antipolar Pbca ZrO2 co-doped with 3.12% Al on the cation sublattice and 1.56% F on the anion sublattice, σ = 0, single SQS configuration, Zr31AlO63F
functional: r2SCAN+rVV10
remark: not checked against measurements
calculated bandgap (counting any defect levels): 4.28 eV

the aqueous conversion of [TiO(H2PO4)2(H2O)3] (distorted octahedral, singlet, ligand bound by 2 phosphoryl O, protonated at phosphoryl O ×4) to [Ti(HPO4)(H2PO4)(OH)(H2O)2] (octahedral, singlet, ligand bound by 3 phosphoryl O, protonated at phosphoryl O ×3), balanced by liquid water; ligand, in any protonation state: phosphate
functional: PBE0-D3(BJ)/SMD//B3LYP-D4 with no outer waters
remark: not checked against measurements
standard ΔG at 25 °C: 13.3 kJ/mol

gaseous AlCl2(OH)⁻, doublet, anion of: dichloro(hydroxo)aluminium
functional: ωB97X-D3(BJ)
min. Al-Cl distance (centre to ligand): 2.205 Å
longest Al–Cl distance from the central atom to a ligand: 2.224 Å
R_Al–O: 1.754 Å
chlorine–aluminum–chlorine angle: 108 deg
smallest angle subtended at aluminum by its chlorine and oxygen neighbours: 106 deg
largest ∠Cl–Al–O: 110 deg

amorphous In-Ga-Zn oxide (In:Ga:Zn = 2:2:1), H atom (of a hydroxyl; nearest O at 0.985 and 1.85 Å; its O has Zn at 1.99 Å (which has 4 O), In at 2.12 Å (6 O), In at 2.55 Å (6 O)) at interstitial H (charge +1; as a hydroxyl; nearest metals Zn at 2.5 Å, Zn at 2.7 Å, Ga at 2.8 Å, In at 2.8 Å and In at 2.9 Å)
functional: r2SCAN
remark: such values missed their lab check, which had only other elements; a learned potential made the glass
C_Q (e²qQ/h) of ²H: 0.235 MHz
quadrupolar asymmetry parameter ηQ: 0.04

L12 Mg3In [Pm-3m]
functional: PBEsol
remark: not checked against measurements
ρ₀λ product (constant mean free path approximation): 9.02 ×10⁻¹⁶ Ω m²

o-HfO2 [Pca2_1], oxygen monovacancy, charge -1, spin 1/2, on the O site with 4 Hf at a mean 2.18 Å, about C1 symmetry, nucleus: Hf with 6 O at 2.05 to 2.23 Å, 3.22 Å from the atom with the most spin
functional: PBEsol on HSE06 geometries
remark: hardly checked against measurements for such a metal; the electron may be partly the host's own; the orbital term is left out, and may be large; the isotropic part lacks core polarization
A_iso(¹⁷⁷Hf): 12.9 MHz
axial hyperfine constant b of hafnium-177 with A∥ = a + 2b: 5.96 MHz

amorphous phase of In-Ga-Zn-O with 2:1:2 cation stoichiometry, O atom (bonded to 1 In and 3 Zn; 3.73 Å from the defect) at interstitial H (charge -1; as H on metal; nearest metals In at 1.9 Å, In at 2.0 Å, Zn at 3.1 Å, Zn at 3.2 Å and In at 3.3 Å)
functional: r2SCAN
remark: not checked against measurements; a learned potential made the glass; the structure isn't a minimum in HSE06; usually not the lowest form at this charge; without the cell's charged background, about 0.2 eV higher per unit of positive charge; with the core hole its sign may differ
initial-state O 1s binding energy relative to the average for oxygen in the defect-free film: 0.01 eV
ΔEB(O 1s, initial state) with respect to the same site in the defect-free cell: 0.11 eV

P21/c Hf0.5Zr0.5O2 co-doped with 12.5% Al and 6.25% Si on the cation sublattice, charge-compensated by vacancies on 3.12% of O sites, σ = 0, single SQS configuration, Hf13Zr13Al4Si2O62
functional: PBEsol
remark: not checked against measurements
average high-frequency dielectric constant ε∞: 4.73